{"compound": "Zn2VO4", "space_group": "C2/m", "system": "(100) surface, 15.2 Å film", "method": "r2SCAN", "valence band maximum below the vacuum level [eV]": 5.06}
{"compound": "IrBaSbO₆(11-20) surface", "space_group": "P312", "system": "8.0 Å film", "method": "r2SCAN", "valence band maximum below the vacuum level [eV]": 5.47}
{"compound": "gallium arsenate(110) surface", "space_group": "C222₁", "system": "15.0 Å film", "method": "PBEsol+D3(BJ)", "valence band maximum below the vacuum level [eV]": 8.40}
{"compound": "magnesium zirconate(11-20) surface", "space_group": "R-3", "system": "5.3 Å film", "method": "HSE06", "valence band maximum below the vacuum level [eV]": 7.78}
{"compound": "ordered W₀.₅Mo₀.₅S₀.₅Se₁.₅", "system": "neutral Se vacancy (V_{Se}) (site 2 of 3) in a sheet, 36-atom cell", "method": "optB88-vdW", "remark": "doubtful", "valence band maximum below the vacuum level [eV]": 5.77}
{"compound": "CdRb₂F₂Cl₂(100) surface", "space_group": "I4/mmm", "system": "11.4 Å film", "method": "r2SCAN", "valence band maximum below the vacuum level [eV]": 6.29}
{"compound": "AlZnSbTe(11-20) surface", "space_group": "R3m", "system": "6.5 Å film", "method": "HSE12", "valence band maximum below the vacuum level [eV]": 5.66}
{"compound": "SnTi₂Ca₂O₈(110) surface", "space_group": "C2/m", "system": "10.5 Å film", "method": "HSE06", "valence band maximum below the vacuum level [eV]": 7.20}
{"compound": "ZnSnO₂(010) surface", "space_group": "Pm", "system": "8.5 Å film", "method": "HSE06", "valence band maximum below the vacuum level [eV]": 4.87}
{"compound": "Cd₄PbTe₅(100) surface", "space_group": "Imm2", "system": "6.9 Å film", "method": "PBEsol", "valence band maximum below the vacuum level [eV]": 5.00}
{"compound": "CsCdAs", "space_group": "P4/nmm", "system": "(100) surface, 6.9 Å film", "method": "HSE06", "valence band maximum below the vacuum level [eV]": 3.31}
{"compound": "NaPSe₃(100) surface", "space_group": "P-1", "system": "17.6 Å film", "method": "SG4", "valence band maximum below the vacuum level [eV]": 5.42}